Simulation summary

GaAlSb2 (R3m) was studied in r2SCAN with spin–orbit coupling (remark: The undoped crystal's own electrons and holes change the coefficient by 10 μV/K or more up to 10¹⁸ per cm³ at 600 K and up to 10¹⁹ at 900 K, and the second set's often at heavier doping and lower temperature too. Those values hang on the gap, and on giving electrons and holes the same relaxation time. r2SCAN usually makes a gap too narrow. HSE06 gives these bands a gap of 0.81 eV), where its intrinsic carrier concentration at 300 K equals 1.1e+14 per cm³, its intrinsic carrier concentration at 600 K equals 5.4e+16 per cm³ and its intrinsic carrier concentration at 900 K equals 7.3e+17 per cm³.